Simulation summary

WC predicts that Ni₄Sn₃Sb [Cm] has an atomic volume of 16.8 Å³ per atom.